Calculated properties

Compound  Symmetry  Case  Theory  Remark  Transition level above the valence band top at -2% biaxial strain in the (001) plane (+2/+1) [eV]
rhombohedral lanthanum aluminate  R-3c, rhombohedral  defect pair of a F substitutional on O and a Mg substitutional on Al, global-minimum configuration found for each charge state  hybrid DFT (HSE06)  rough, as the host's stress is far from linear; the supercell may bias an open shell's anisotropy; it may have changed its form; a charge isn't stable at this strain; not checked against measurements  -0.116